{"formula": "HfN", "sg": "P63mc", "xc": "PET-OMAD-S (machine-learned potential)", "compression modulus [GPa]": 196, "observed": "HfN (rock salt, Fm-3m): bulk modulus = 306 GPa (from single-crystal elastic constants)"}